Computed values

crystal  symmetry  case  theory  Poisson's ratio (Hill average)  longitudinal speed of sound in a polycrystal [km/s]  transverse speed of sound in a polycrystal [km/s]  elastic Debye temperature [K]
TiIr3Ga2  #123  at 5 GPa  r2SCAN meta-GGA  0.328  5.208  2.633  365.3
VNbFe4  #216  -  r2SCAN meta-GGA  0.250  6.240  3.605  505.4
LiVOsSn  F-43m  on the lattice of LiNbOsSn  DFT (PBEsol)  0.353  4.326  2.062  276.5
Fr2PdF6  #225  -  HSE06 hybrid DFT  0.333  2.039  1.020  120.8